Computed values

Q: What does PBEsol give for a perovskite-type SrTiO3/SrZrO3 superlattice with (111) interfaces (2 and 2 cation planes in turn, stress-free, space group Pc, pseudocubic axes a ≤ b ≤ c) (remark: the same calculation in r2SCAN+rVV10 missed its lab check; omits the quantum motion that keeps real SrTiO3 non-polar)?
A: The soft-mode wavenumber along a is 87 cm-1, the polar soft-mode frequency ω_SM along b is 68 cm-1, the frequency of the soft mode polarized along c is 68 cm-1, the relative contribution of the soft mode to the lattice dielectric constant along a is 0.28, the soft-mode fraction of the ionic dielectric tensor component ε_ion,bb is 0.43 and the soft-mode fraction of the ionic dielectric constant along c is 0.43.

Q: What does r2SCAN+rVV10 give for a perovskite SrTiO3 supercell of 4 formula units with 1 Ti replaced by Mg and 1 O removed (lowest arrangement found, stress-free, space group Pm, pseudocubic axes a ≤ b ≤ c) (remark: this method missed its lab check; the cell is polar, so this may be a frozen ferroelectric's response; omits the quantum motion that keeps real SrTiO3 non-polar)?
A: The soft-mode wavenumber along a is 38 cm-1, the polar soft-mode frequency ω_SM along b is 77 cm-1, the frequency of the soft mode polarized along c is 38 cm-1, the relative contribution of the soft mode to the lattice dielectric constant along a is 0.11, the soft-mode fraction of the ionic dielectric tensor component ε_ion,bb is 0.27 and the soft-mode fraction of the ionic dielectric constant along c is 0.37.

Task: estimate the PBEsol result for rutile TiO2 with 1 Mg_Ti and 1 V_O per 8-f.u. cell (lowest arrangement found, (110) film clamped to the lattice of RuO2, space group P1, the ideal rutile cell's axes a ≤ b) (remark: the same calculation in r2SCAN+rVV10 missed its lab check; for one orientation of the dopants; the cell is polar, so this may be a frozen ferroelectric's response; r2SCAN+rVV10 missed a lab check of how strain shifts anatase's soft mode; undoped rutile TiO2 comes out much too soft).
Answer: soft-mode wavenumber along a 46 cm-1, polar soft-mode frequency ω_SM along b 94 cm-1, frequency of the soft mode polarized along c 46 cm-1, relative contribution of the soft mode to the lattice dielectric constant along a 0.21, soft-mode fraction of the ionic dielectric tensor component ε_ion,bb 0.36 and soft-mode fraction of the ionic dielectric constant along c 0.58

Task: estimate the PBEsol result for a perovskite-type SrTiO3/SrHfO3 superlattice with (110) interfaces (1 and 1 cation planes in turn, stress-free, space group P21, pseudocubic axes a ≤ b) (remark: the same calculation in r2SCAN+rVV10 missed its lab check; the cell is polar, so this may be a frozen ferroelectric's response; omits the quantum motion that keeps real SrTiO3 non-polar).
Answer: soft-mode wavenumber along a 88 cm-1, polar soft-mode frequency ω_SM along b 88 cm-1, frequency of the soft mode polarized along c 130 cm-1, relative contribution of the soft mode to the lattice dielectric constant along a 0.12, soft-mode fraction of the ionic dielectric tensor component ε_ion,bb 0.12 and soft-mode fraction of the ionic dielectric constant along c 0.21

Q: What does PBEsol give for rutile TiO2 with 1 Hf for Ti in 8 formula units ((110) film clamped to the lattice of IrO2, space group Imm2, the ideal rutile cell's axes a ≤ b) (remark: the same calculation in r2SCAN+rVV10 missed its lab check; functionals give different space groups; for one orientation of the dopants; the cell is polar, so this may be a frozen ferroelectric's response; r2SCAN+rVV10 missed a lab check of how strain shifts anatase's soft mode; undoped rutile TiO2 comes out much too soft)?
A: The soft-mode wavenumber along a is 22 cm-1, the polar soft-mode frequency ω_SM along b is 22 cm-1, the frequency of the soft mode polarized along c is 127 cm-1, the relative contribution of the soft mode to the lattice dielectric constant along a is 0.43, the soft-mode fraction of the ionic dielectric tensor component ε_ion,bb is 0.43 and the soft-mode fraction of the ionic dielectric constant along c is 0.21.

Task: estimate the PBEsol result for perovskite-type BaTiO3 in which zirconium replaces 4 of the titanium atoms in 8 formula units (one quasi-random cell, stress-free, space group Cc, pseudocubic axes a ≤ b ≤ c) (remark: the same calculation in r2SCAN+rVV10 missed its lab check; the cell is polar, so this may be a frozen ferroelectric's response).
Answer: soft-mode wavenumber along a 107 cm-1, polar soft-mode frequency ω_SM along b 101 cm-1, frequency of the soft mode polarized along c 101 cm-1, relative contribution of the soft mode to the lattice dielectric constant along a 0.55, soft-mode fraction of the ionic dielectric tensor component ε_ion,bb 0.30 and soft-mode fraction of the ionic dielectric constant along c 0.30

Q: What does LDA give for a (100)-oriented TiO2/GeO2 superlattice in the rutile structure (3 and 1 cation planes in turn, stress-free, space group P2/m, the ideal rutile cell's axes) (remark: the same calculation in r2SCAN+rVV10 missed its lab check; undoped rutile TiO2 comes out much too soft)?
A: The soft-mode wavenumber along a is 191 cm-1, the polar soft-mode frequency ω_SM along b is 191 cm-1, the frequency of the soft mode polarized along c is 98 cm-1, the relative contribution of the soft mode to the lattice dielectric constant along a is 0.10, the soft-mode fraction of the ionic dielectric tensor component ε_ion,bb is 0.38 and the soft-mode fraction of the ionic dielectric constant along c is 0.20.

Q: What does r2SCAN+rVV10 give for rutile TiO2 with 1 Ge for Ti in 8 formula units ((101) film clamped to the lattice of SnO2, space group P1, the ideal rutile cell's axes) (remark: this method missed its lab check; the cell is polar, so this may be a frozen ferroelectric's response; r2SCAN+rVV10 missed a lab check of how strain shifts anatase's soft mode; undoped rutile TiO2 comes out much too soft)?
A: The soft-mode wavenumber along a is 68 cm-1, the polar soft-mode frequency ω_SM along b is 85 cm-1, the frequency of the soft mode polarized along c is 127 cm-1, the relative contribution of the soft mode to the lattice dielectric constant along a is 0.22, the soft-mode fraction of the ionic dielectric tensor component ε_ion,bb is 0.26 and the soft-mode fraction of the ionic dielectric constant along c is 0.24.